{"formula": "yttrium interstitial in amorphous Si₂N₂O", "case": "EF = Eg/2 above the VBM", "xc": "r2SCAN meta-GGA", "remark": "not checked against measurements; a learned potential made the glass; the guest binds to a flaw of the glass in some cells", "charge state with the lowest formation energy [e]": 1}
{"formula": "a-SiO₂ (4.1 OH/nm²)", "case": "reaction O-H* + O-SiHMe(OEt)* → (O)2SiHMe* + EtOH (later ligand exchange; following O-H* + SiHMe(OEt)2 → O-SiHMe(OEt)* + EtOH; the grafted Si is bonded to one O of the surface), lateral cell size 1.45 nm²", "xc": "rev-vdW-DF2//r2SCAN+rVV10", "remark": "r2SCAN+rVV10 missed its lab check on barriers; one patch of a glass that a learned potential made; the reference surface relaxed to a lower form", "barrier height ΔE‡ [eV]": 1.32, "reverse activation energy relative to the adsorbed products [eV]": 0.86}
{"formula": "bare tetragonal SrTiO3(001), SrO-ended", "case": "ordered monolayer of the carboxylic acid C9H18O2 (R-COOH → RCOO* + H*, R = octyl, H* on a surface anion)", "xc": "r2SCAN+rVV10 on rev-vdW-DF2 geometries", "remark": "not checked against measurements; a small difference, which magnifies errors", "ΔE_rxn per additional molecule for a coverage change from 3.30 to 4.95 nm⁻² (exothermic if negative) [eV]": -2.2}
{"formula": "Mo-site P in amorphous Mo₂C", "case": "arithmetic mean over sites", "xc": "r2SCAN meta-GGA", "remark": "not checked against measurements; a learned potential made the glass; some hops differ from the host atom's; sites were chosen for an easy hop of the host's atom", "binding energy to a neighboring Mo vacancy (positive = attractive) [eV]": -0.02}
{"formula": "amorphous Hf₀.₅Zr₀.₅O₂ on an amorphous SiO₂ substrate", "case": "Si atom (bonded to 4 O at 1.60 to 1.65 Å; 3.4 Å from the defect's centre; 2.3 Å into the amorphous SiO2 from the interface) at interstitial H (charge +1; 2.0 Å into the amorphous SiO2 from the interface) in a stack", "xc": "HSE06 hybrid DFT", "remark": "one small model of the interface", "net charge on Si from ground-state IAO population analysis [e]": 1.80}
{"formula": "amorphous In-Ga-Zn oxide (In:Ga:Zn = 3:1:1)", "case": "O atom (bonded to 2 In, 1 Ga and 1 Zn; 2.56 Å from the defect) at an O vacancy holding one H (charge +1; as H on metal; the missing O was bonded to 2 In and 1 Ga; nearest metals Ga at 1.8 Å, In at 2.1 Å, In at 2.6 Å, In at 3.2 Å and In at 3.7 Å)", "xc": "r2SCAN meta-GGA", "remark": "such values missed their lab check; a learned potential made the glass", "¹⁷O quadrupole coupling C_Q (eQV_zz/h) [MHz]": 2.35, "quadrupole asymmetry parameter η": 0.50}
{"formula": "an adatom of S on free-standing monolayer 1T-PtSe2", "xc": "dielectric-dependent range-separated hybrid r2SCAN", "remark": "such values missed their lab check", "trap level Et − Ev (0/−) [eV]": 2.65, "trap depth Ec − Et (0/−) [eV]": -0.17, "absolute (0/-1) transition level (vacuum level = 0) [eV]": -3.80}
{"formula": "Sc(Me-amd)Cp2 adsorbed on Al/Sc-terminated Al3Sc(111) precovered with 2.0 (Cp) per nm²", "case": "2.03 nm² cell, Me-amd: N,N'-dimethylacetamidinate", "xc": "rev-vdW-DF2", "remark": "this method missed its lab check on clean surfaces", "ΔE_ads (negative for stable adsorption) [eV]": -1.04, "adsorption energy relative to that on the clean surface (positive = destabilized) [eV]": 0.21}
{"formula": "hexagonal molybdenum carbide (MoC)", "sg": "P6̄m2", "case": "diffusion of interstitial iridium", "xc": "RPBE on r2SCAN geometries", "remark": "not checked against measurements", "activation energy for migration within the (001) plane [eV]": 1.03, "upper-bound activation energy for migration in three dimensions [eV]": 3.02, "dissolution energy of Ir at the rate-limiting saddle point (reference: bulk iridium) [eV]": 10.27, "energy of the true interstitial relative to the lowest-energy configuration, in which it occupies a host site [eV]": 0.47, "interstitial migration energy Em along a path that never takes a substitutional site [eV]": 4.36}
{"formula": "BaZrO3", "sg": "Pm-3m", "case": "cubic perovskite structure, in tension along [100], other stresses relaxed", "xc": "r2SCAN meta-GGA", "Zr-O bond length (most elongated bond of this type) under a tensile strain of 0% [Å]": 2.103, "Zr-O bond length (most elongated bond of this type) under a tensile strain of 1% [Å]": 2.124, "Zr-O bond length (most elongated bond of this type) under a tensile strain of 2.5% [Å]": 2.155}
{"formula": "β-Si₃N₄", "sg": "P6₃/m", "case": "silicon–titanium complex (Si_N–Ti_Si), charge 0, spin 1/2, on the N site with 3 Si at a mean 1.73 Å, about Cs symmetry, nucleus: Ti with 4 N at 2.15 to 2.52 Å and 1 Si at 2.32 Å, part of the defect and with the most spin", "xc": "HSE06 hybrid DFT", "remark": "transition-metal guests' couplings missed their lab check; much of the isotropic part may be the PAW potential's error; the orbital term is left out, and may be large", "⁴⁷Ti isotropic hyperfine coupling constant [MHz]": 42.4}
{"formula": "the reaction C2H2* → CHC* + H* on Si-terminated ZrSi2(021) (axes c < a < b)", "xc": "r2SCAN+rVV10//rev-vdW-DF2", "remark": "not checked against measurements", "energy change of the surface reaction, each species adsorbed on its own [eV]": 0.22}
{"formula": "bare (110)-oriented Mo", "case": "band of the Mo-F stretch of F bonded to Mo and W (4 modes per cell) at the reacting site before the step WF5* → WF4* + F* (earlier: WF6 dissociates at its bond to F), A_cell = 1.1 nm²", "xc": "rev-vdW-DF2", "remark": "not checked against measurements", "IR intensity per cell with the field normal to the surface [km/mol]": 6.2}
{"formula": "amorphous indium gallium oxide with an atomic In:Ga ratio of 1:5", "case": "Ga atom (bonded to 4 O; 2.65 Å from the defect) at interstitial H (charge -1; as a hydroxyl; nearest metals Ga at 2.3 Å, Ga at 2.7 Å, Ga at 2.7 Å, Ga at 2.7 Å and In at 2.8 Å)", "xc": "LAK on r2SCAN geometries", "remark": "such values missed their lab check; a learned potential made the glass; metals trap two of the electrons, and in HSE06 such forms are almost never as stable as charge +1; includes a lasting rearrangement of the glass; the sign means little, as η is near 1", "⁷¹Ga quadrupole coupling constant (C_Q) [MHz]": -10.2}
{"formula": "a single Zn adatom on Fe(100)", "xc": "transition-state theory on r2SCAN+rVV10 with RPBE's prefactor", "remark": "this method missed its lab check on barriers", "hopping rate per path in the easiest direction at 25 °C [s⁻¹]": 2800, "hopping rate per path in the easiest direction at 100 °C [s⁻¹]": 220000, "hopping rate per path in the easiest direction at 250 °C [s⁻¹]": 3.3e+07, "hopping rate per path in the easiest direction at 400 °C [s⁻¹]": 5.2e+08}
{"formula": "hydroxyl-covered monoclinic ZrO₂(1̄11) with a bridging OH density of 4.5 × 10¹⁴ cm⁻²", "case": "O atom (bonded to H and O, and to Zr of the surface; donating an H bond to O) of intact adsorbed H2O2, at a coverage of 0.75/nm²", "xc": "r2SCAN on r2SCAN+rVV10 geometries", "remark": "at best metastable, as a reacted form is lower; a bond of the surface opens", "ground-state partial charge on O from Bader analysis [e]": -0.74}
{"formula": "TiO₂(001) (anatase, hydroxylated, terminal OH at 4.7 nm⁻²)", "case": "C atom (in C4H12N, which has no bond to the surface; bonded to 2 H and 2 C; one of 2 alike) of reacted BuNH2 (turned into C4H12N (with H from the slab, with no bond to the surface)), at a coverage of 0.78/nm²", "xc": "PBEsol ΔSCF on r2SCAN+rVV10 geometries", "remark": "not checked against measurements; the real surface's full reconstruction is left out; other products may be lower", "core-level C 1s binding-energy shift (relative to C bonded to 2 H and 2 C in gaseous BuNH2, a mean over 2 such atoms) [eV]": 0.05}
{"formula": "reaction of the OH⁻ anion with Ge(SiH₃)(OH)₂–SiH₃ (model compound for SiGe) that cleaves the Ge–Si linkage in water", "case": "4 extra explicit H2O, [etchant] = 1 M, associative pathway", "xc": "ωB97M-V/C-PCM//B3LYP-D4", "remark": "this method missed its lab check", "G(product complex) − G(separated reactants) at 25 °C [kJ mol⁻¹]": -18.9}
{"formula": "zinc-blende ZnTe", "case": "substitutional boron on the zinc site, defect charge of +1", "xc": "HSE06 hybrid DFT", "B-Te bond length (4 nearest Te atoms) [Å]": 2.34, "stretching force constant between boron and each of its 4 nearest tellurium atoms [eV/Å²]": 3.9}
{"formula": "adsorbate-free Ti (0001) facet", "case": "O atom (in O2Ru; bonded to Ru, and to 3 Ti of the surface; one of 2 alike) of reacted RuO4 (split into ORu (on Ti) and 3 × O (on Ti)), at a coverage of 0.84/nm²", "xc": "PBEsol ΔSCF on r2SCAN+rVV10 geometries", "remark": "not checked against measurements; other products may be lower", "O 1s binding energy shift relative to O bonded to Ru in gas-phase RuO₄ (work function of the adsorbate-free surface added) [eV]": -3.92}
{"formula": "p(2×2)-reconstructed Si(100) (initially bare, buckled dimers) after an uptake of 13.5 F atoms nm⁻²", "case": "one impact of a neutral 25 eV Cl atom, at normal incidence onto a 0 K slab, aimed 0.1 Å from the highest Si, flight line 1.30 Å from F (height 0.8 Å above the top) and 1.50 Å from F (height 0.6 Å above the top)", "xc": "r2SCAN molecular dynamics", "remark": "not checked against measurements; one trajectory, not a mean", "relaxed depth of the Cl that stays below the host's highest atom, negative above it [Å]": -1.4, "number of the slab's original bonds that stay broken between surviving atoms after relaxing": 5, "newly formed bond count in the slab among the atoms that remain, after relaxation": 5}
{"formula": "aqueous reaction Si(NH₂)₂NH(SiH₂NH)₃ (ring cluster model of silicon nitride) + H₃O⁺ with acid hydrolysis of the Si–N bond at Si(NH₂)₂-NH", "case": "3 additional explicit water molecules, 1 M etchant, associative pathway, not the lowest path found", "xc": "r2SCAN-D4/SMD//B3LYP-D4", "remark": "this method missed its lab check; ωB97M-V's Si-N barriers are far below those from measured etch rates", "activation free energy at 25 °C (largest rise from the reactants or any earlier minimum) [kJ mol⁻¹]": 58.0}
{"formula": "the reaction Si3H8* → SiH3SiH2* + SiH3* on Si-terminated tetragonal MoSi2(112) precovered with 3.6 (Cp) per nm²", "case": "1.65 nm² cell", "xc": "harmonic transition-state theory on rev-vdW-DF2", "remark": "this method missed its lab check on clean surfaces' barriers; the barrier may be too high, as the path starts above the reactants' lowest state; the layer rearranges into a higher form than its reference, and a lower one may exist; the search may have missed a lower arrangement of the layer", "log10(kf/s⁻¹) at 200 °C": -6.0, "log10(kf/s⁻¹) at 300 °C": -3.0, "log10(kf/s⁻¹) at 400 °C": -0.9, "log10 of the reactive uptake coefficient at 300 °C, excluding site blocking by the layer": -16.7}
{"formula": "gaseous Ti(OMe)4(AsH3)⁻", "case": "doublet, in loosely held pieces, anion of: (arsine)tetramethoxotitanium", "xc": "ωB97X-D3(BJ)", "ZPE [eV]": 5.114}
{"formula": "Si in place of Hf paired with a vacancy of O at the 180° domain wall on (100) in polar orthorhombic (Pca21) Hf0.5Zr0.5O2", "case": "with the tetragonal pattern reversed and the polar layers in register, cations ordered in planes that alternate along c, charge 0, defect at (0, 0, 0) and (0.25, -0.25, 0.25) of the non-polar parent's cell, 3-fold O site, one defect per 51 Å² of wall, wall moving with oxygen crossing the cation plane", "xc": "r2SCAN+rVV10", "remark": "not checked against measurements; the defect partly reverses its neighbours; the wall slides freely from some places; an upper bound", "overall migration barrier of the domain wall past the defect in the easier direction [eV]": 1.131, "overall energy barrier for the domain wall to pass the defect, harder direction [eV]": 1.302}
{"formula": "a-In–Ga–Zn–O with cation ratio In:Ga:Zn = 1:3:6", "case": "O atom (bonded to 2 In and 2 Zn at 2.08 to 2.14 Å), pristine, quenched model 6", "xc": "LAK on r2SCAN geometries", "remark": "such values missed their lab check; a learned potential made the glass", "¹⁷O quadrupole coupling C_Q (eQV_zz/h) [MHz]": 3.10}
{"formula": "gas-phase dissociative ionization e⁻ + 4-MeOC6H4NH2 → C7H7O (SMILES COc1cc[c]cc1) + NH2⁺ + 2 e⁻", "case": "parent molecule: 4-methoxyaniline", "xc": "CCSD(T)//ωB97X-D3(BJ)", "Eth (thermochemical, 0 K) [eV]": 15.50}
{"formula": "Ta2C", "sg": "P-3m1", "case": "Rh on C's site, rich limits set by the pure elements or spontaneous vacancies, ignoring other compounds", "xc": "optB86b-vdW on r2SCAN geometries", "remark": "not checked against measurements", "Rh impurity formation energy in the Ta-rich limit, referenced to bulk Rh [eV]": 4.26, "Rh impurity formation energy in the C-rich limit, referenced to bulk Rh [eV]": 6.25}
{"formula": "amorphous In-Ga-Zn oxide (In:Ga:Zn = 4:1:1)", "case": "O atom (neighbours In at 2.02 Å (which has 5 O), In at 2.03 Å (6 O), Zn at 2.09 Å (5 O); 3.99 Å from the defect) at an O vacancy (charge +2; the missing O was bonded to 4 In; nearest metals In at 2.0 Å, In at 2.6 Å, In at 2.6 Å, In at 2.7 Å and In at 3.6 Å), 1 eV broadening, energy scale calibrated to ZnO's measured peak", "xc": "r2SCAN with half a core hole", "remark": "not checked against measurements; a learned potential made the glass; includes a lasting rearrangement of the glass", "absolute height of the 1st of 4 peaks in the oxygen K-edge absorption spectrum [Mb]": 0.86, "σ_abs at O K-edge peak 2 of 4 [Mb]": 0.82, "oxygen K-edge X-ray absorption cross section at peak 3 of 4 [Mb]": 0.85, "photoabsorption cross-section σ at O K-edge peak 4 of 4 [Mb]": 0.47}
{"formula": "c-In₂O₃", "case": "substitutional carbon on the oxygen site, charge +3, spin 1/2, about C1 symmetry, nucleus: In with 5 O at 2.09 to 2.18 Å, 4.19 Å from the atom with the most spin", "xc": "HSE06 hybrid DFT", "remark": "this charge is never the stable one; the isotropic part lacks core polarization", "smallest-magnitude principal value of the ¹¹⁵In hyperfine tensor [MHz]": 54.3, "intermediate-magnitude principal value of the ¹¹⁵In hyperfine tensor [MHz]": 54.5, "A(¹¹⁵In) principal value (largest in magnitude) [MHz]": 60.5}
{"formula": "AlN (101̄0) surface, no adsorbates", "case": "etch step *AlCl2 + Cl2(g) → *AlCl2-Cl + Cl (on 1 Al and 1 N), where Cl is shared with Al (Cl2 splitting its Cl-Cl bond; once the site has reacted with 2 Cl2), A = 0.93 nm² per surface cell", "xc": "r2SCAN+rVV10", "remark": "the saddle covers only a later part of the step", "ΔZPE from the path's initial state to the transition state [eV]": -0.02, "zero-point energy correction to the transition-state energy, relative to the separated reactants [eV]": 0.02}
{"formula": "SiH₃CH₃ on Si-precovered (17.7 nm⁻²), Si-terminated Mo₃Si(110)", "case": "lateral cell area: 1.35 nm²", "xc": "r2SCAN+rVV10//rev-vdW-DF2", "remark": "the same calculation in rev-vdW-DF2 missed its lab check on clean surfaces; the search may have missed a lower arrangement of the layer; it binds differently on the clean surface", "adsorption energy relative to that on the clean surface (positive = destabilized) [eV]": 1.13}